First-principles data

compound & case & method & length of the new Hf-N bond in the product [Å] \\
\hline
β-Si3N4(0001) bearing 6.0 NH2 groups and 6.0 NH groups per nm² & reaction N-H* + HfCp(NMe2)3 → N-Hf(C5H5)(NMe2)2* + HNMe2 (first ligand exchange), 1.50 nm² surface cell & r2SCAN+rVV10 & 2.06 \\